formula & space group & case & method & remark & electronic density of states near the Fermi level (within about 0.4 eV) [states/eV per atom] \\
\hline
PtPd3Sb & C2/m & neutral Pt vacancy, 30 atoms/cell & DFT-r2SCAN & - & 0.605 \\
Mg2LaZn4 & I4/mmm & neutral La interstitial, 28 atoms/cell & optB86b-vdW & - & 0.488 \\
Ni4Cu3Al & Pmm2 & neutral Cu vacancy (site 3 of 3), 32 atoms/cell & mBEEF & - & 0.765 \\
CuAl7 & P4/mmm & Au on the Cu site, 1-in-4 replacement & r2SCAN+rVV10 & doubtful & 0.327 \\